Computed values

We ran DFT-r2SCAN on BaCaPd4In2 [P-6m2] and found that its nearest neighbours (Pd–In) is 2.72 Å, its nearest neighbours (Ca–Pd) is 2.86 Å and its nearest neighbours (Ba–Pd) is 3.37 Å. We ran DFT-r2SCAN on Rh5Sb [Cmmm] and found that its absorption of a small sphere in water (400 to 700 nm) is 10 μm²/μm³ and its absorption of a small sphere in water (700 to 1350 nm) is 2.6 μm²/μm³. We ran DFT-HSE06 on Cs3RbTl2H6 [P-3m1] and found that its calculated band gap is 2.1 eV. When Ba2ThHfO6 [I4/m] is calculated with DFT-r2SCAN, the energy above hull is 39 meV/atom, the cohesive energy is 6.96 eV/atom, the density is 7.91 g/cm³ and the formation energy with spin-orbit coupling is -3.614 eV/atom.